First-principles data

Within HSE06 on r2SCAN geometries, an O atom (bonded to 2 Ga and 1 Zn; 3.58 Å from the defect) at an O vacancy holding one H (charge +1; as H on metal; the missing O was bonded to 1 In and 2 Ga; nearest metals Ga at 1.9 Å, Ga at 2.1 Å, In at 2.3 Å, Zn at 2.8 Å and Zn at 3.1 Å) in InGaZnO4 in the amorphous state (remark: such values missed their lab check; a learned potential made the glass; includes a lasting rearrangement of the glass) is found to have a nuclear quadrupole coupling constant C_Q of ¹⁷O of 4.52 MHz.